Calculated properties

## CaCrF5 (11-2) surface in C2/c, terminated by F over F, F and Ca2Cr2F4
r²SCAN+U results
on-site magnetic moment μ of the outermost Cr atoms: 2.36 μ_B

## CuAlxSc1−xO2 (x = 0.5) in P6_3/mmc, random solid solution
r2SCAN meta-GGA results
⟨d_NN(Al–O)⟩: 1.94 Å
⟨d_NN(Sc–O)⟩: 2.09 Å

## half-Heusler VRuSb (111) surface, terminated by V over Ru, from the bulk band edges
r2SCAN meta-GGA results
electron affinity (EA): 3.63 eV

## argutite (germanium oxide), hydrogen interstitial defect complexed with gallium replacing germanium
HSE06 hybrid DFT results
remark: shallow levels aren't counted
only thermodynamically stable charge state: 0 e